Calculated properties

DFT-r2SCAN gives Ba2Sr6Ca3 [#71] a Sr–Ca nearest-neighbor distance of 3.81 Å and a Ba–Sr nearest-neighbor distance of 4.24 Å.
DFT-r2SCAN gives VRhPd [#63] a V–Rh nearest-neighbor distance of 2.62 Å and a NN Pd–Pd separation of 2.64 Å.
DFT-r2SCAN predicts that La2In [#187] has a NN La–La separation of 3.23 Å and a La–In nearest-neighbor distance of 3.29 Å.
r2SCAN+rVV10 gives C8H20ClCrNO3 [#5] a H–C nearest-neighbor distance of 1.09 Å, a N–C nearest-neighbor distance of 1.51 Å, a Cr–O nearest-neighbor distance of 1.60 Å and a Cr–Cl nearest-neighbor distance of 2.18 Å.
DFT-r2SCAN gives Li2BaCaP2 [P-3m1] a Li–P nearest-neighbor distance of 2.57 Å, a Li–Ca nearest-neighbor distance of 2.91 Å and a Ba–P nearest-neighbor distance of 3.39 Å.
DFT-r2SCAN predicts that Ti3PN2 [P63/mmc] has a Ti–N nearest-neighbor distance of 2.11 Å and a Ti–P nearest-neighbor distance of 2.49 Å.
DFT-r2SCAN gives Mn4CoGaN2 [#187] a Mn–N nearest-neighbor distance of 2.01 Å, a Mn–Co nearest-neighbor distance of 2.55 Å and a Mn–Ga nearest-neighbor distance of 2.70 Å.
DFT-r2SCAN gives titanium dioxide [#12] a Ti–O nearest-neighbor distance of 1.95 Å.
DFT-r2SCAN gives V2PdN [#59] a V–N nearest-neighbor distance of 1.97 Å and a V–Pd nearest-neighbor distance of 2.66 Å.
DFT-r2SCAN gives Mg3PtZn [#59] a Pt–Zn nearest-neighbor distance of 2.50 Å and a Mg–Pt nearest-neighbor distance of 2.63 Å.
DFT-r2SCAN gives BaNi6Al12 [#166] a Ni–Al nearest-neighbor distance of 2.36 Å and a Ba–Al nearest-neighbor distance of 3.35 Å.
DFT-r2SCAN predicts that SmPtAs [P63/mmc] has a Pt–As nearest-neighbor distance of 2.49 Å, a Sm–Pt nearest-neighbor distance of 3.10 Å and a Sm–As nearest-neighbor distance of 3.11 Å.
r2SCAN+rVV10 gives La2AgInSe5 [#36] an Ag–Se nearest-neighbor distance of 2.59 Å, an In–Se nearest-neighbor distance of 2.60 Å and a La–Se nearest-neighbor distance of 3.06 Å.
DFT-r2SCAN gives MgFePt6 [#123] a Fe–Pt nearest-neighbor distance of 2.73 Å, a NN Pt–Pt separation of 2.73 Å and a Mg–Pt nearest-neighbor distance of 2.77 Å.
r2SCAN+U gives Ce2W3O12 [#15] a W–O nearest-neighbor distance of 1.75 Å and a Ce–O nearest-neighbor distance of 2.40 Å.
r2SCAN+rVV10 predicts that KAgHgBr4 [P21/m] has a Hg–Br nearest-neighbor distance of 2.56 Å, an Ag–Br nearest-neighbor distance of 2.66 Å and a K–Br nearest-neighbor distance of 3.28 Å.